RbTlWO4 (space group C2/c)
functional: r2SCAN
ε_s: 12.2

Na2HfF6 (space group P321)
functional: r2SCAN
average volume per atom: 14.6 Å3/atom

Li2BaCdSb2 (space group P3m1)
functional: r2SCAN
shear modulus: 21.8 GPa
modulus of elasticity: 54.5 GPa

Ca2CuCl5 (space group C2/m)
functional: r²SCAN+rVV10
heat of formation: -2.18 eV atom⁻¹

LiRuGa2 (space group Fm-3m)
functional: r2SCAN
volumetric mass density: 7.61 g/cm^3
formation energy ΔE_cp relative to the most competing phases: 50 meV atom⁻¹
cohesive energy E_c: 3.74 eV atom⁻¹
electronic DOS g(E_F): 0.39 per eV per atom

Zn2(Se2O4)(SeO3) (space group Cm)
functional: r²SCAN+rVV10
volumetric mass density: 4.03 g/cm^3
formation energy ΔE_cp relative to the most competing phases: 104 meV atom⁻¹
cohesive energy E_c: 3.64 eV atom⁻¹

LuY(BO3)2 (space group P2/c)
functional: r2SCAN
total magnetic moment per atom: 0.00 Bohr magnetons per atom

orthorhombic Nd2TiO5
functional: r2SCAN
remark: 4f moments left out
total magnetic moment per atom: 0.00 Bohr magnetons per atom

KSnGeH (space group P3m1)
functional: G0W0 with spin-orbit coupling
calculated energy gap: 1.06 eV

Rh2Pd2Be3Al (space group P4/mmm)
functional: PBEsol
volumetric mass density: 8.62 g/cm^3
electronic DOS g(E_F): 0.17 per eV per atom

CaAlSiH (space group P3m1)
functional: r²SCAN, of the electrons alone, at long wavelengths
refr. index: 3.478
Δn: 0.284

LiBeAs (space group P4/nmm)
functional: a calculation of effective masses (r²SCAN on HSE06's structure, without spin-orbit coupling)
mean hole effective mass m_h*: 0.32 m_0
electron density-of-states effective mass: 0.50 m_0
lightest principal electron mass: 0.23 m_0
effective electron mass m_n* in the direction of largest mass: 2.51 m_0
splitting between the lowest and next conduction bands at the conduction band minimum: 1.29 eV
m*_DOS,h: 1.82 m_0

SrPd2H3 (space group Immm)
functional: PBEsol
heat of formation: -0.50 eV atom⁻¹

LaSbSiO6 (space group P312)
functional: r2SCAN
heat of formation: -2.69 eV atom⁻¹

LiRuIn2 (space group Fm-3m)
functional: r²SCAN, for the best-conducting or the mean polarisation
remark: above a zero of ε1 at 3.05 eV that is too damped to count
energy of the lowest-lying plasmon mode for the most conducting or the mean polarization: 11.60 eV

Rb2MoO3(SeO3) (space group R3m)
functional: at 0 K, r²SCAN
maximum r_ij^S: 21.21 pm/V
n³r^S in the optimum orientation: 137.1 pm/V
maximum clamped EO figure of merit n³r/ε_r (ε_r in the field direction): 10.27 pm/V

Tl4V2O7 (space group P-3m1)
functional: evGW0
calculated energy gap: 4.49 eV

YPtSi (space group Pnma)
functional: r²SCAN+rVV10
total magnetic moment per atom: 0.00 Bohr magnetons per atom

Li2AlGe (space group F-43m)
functional: r2SCAN
volumetric mass density: 2.94 g/cm^3
cohesive energy E_c: 2.78 eV atom⁻¹
electronic DOS g(E_F): 0.58 per eV per atom

LiBePO4 (space group Pna21)
functional: r²SCAN+rVV10
remark: without LO-TO splitting
highest optical phonon frequency at Γ: 1189 1/cm

Cu3Ga5As2Se6 (space group P-42m)
functional: HSE06
average volume per atom: 22.4 Å3/atom

I-Cu2WSe4
functional: r2SCAN
conduction-band effective mass: 2.11 m_0

ZrPt2Zn (space group Fm-3m)
functional: r2SCAN
total magnetic moment per atom: 0.00 Bohr magnetons per atom

BiGeAsO6 (space group P312)
functional: r2SCAN
electron density-of-states effective mass: 0.44 m_0
lightest principal electron mass: 0.39 m_0
effective electron mass m_n* in the direction of largest mass: 0.64 m_0
splitting between the lowest and next conduction bands at the conduction band minimum: 1.38 eV
m*_DOS,h: 0.99 m_0
hole effective mass in the lightest direction: 0.43 m_0

Ca3O(OH)4 (space group R-3m)
functional: r²SCAN+rVV10
total magnetic moment per atom: 0.00 Bohr magnetons per atom

K3Cu3As2 (space group R-3m)
functional: r2SCAN
electronic contribution to the dielectric constant from r2SCAN: 7.26

ordered Hf0.5Zr0.5O2 (space group Pm)
functional: r2SCAN
ion-clamped dielectric constant: 4.86
wavenumber of the lowest optical phonon at the Γ point: 133 1/cm
highest phonon frequency at Γ with the non-analytical term correction: 730 1/cm
mean polar phonon frequency: 233 1/cm
ionic contribution to the static dielectric constant: 18.3

Ba3ThB24 (space group Im-3m)
functional: r2SCAN
ratio of the two largest principal plasma energies (smaller/larger): 1

Lu2OBrCl5 (space group Cm), non-spin-polarized
functional: rev-vdW-DF2
average volume per atom: 26.8 Å3/atom

AcGeSb (space group Cmcm)
functional: r²SCAN+rVV10
total magnetic moment per atom: 0.00 Bohr magnetons per atom

In3O3(BO3) (space group R3)
functional: r2SCAN
conduction-band effective mass: 0.28 m_0

TiCoB (space group P-62m)
functional: r2SCAN
average volume per atom: 10.1 Å3/atom